According to r²SCAN+rVV10, Fm-3m Ag(110) on C2/c LiTa3O8(110) has a shortest distance across of 2.33 Å and an interface dipole of -1.19 eV.